Calculated properties

| Formula | Symmetry | Functional | Magnetic moment [μB/atom] |
|---|---|---|---|
| molybdenum monoxide | I4/mmm | DFT-r2SCAN | 0.0 |
| Ag2GeMo2S3 | Pm | r²SCAN+rVV10 | 0.0 |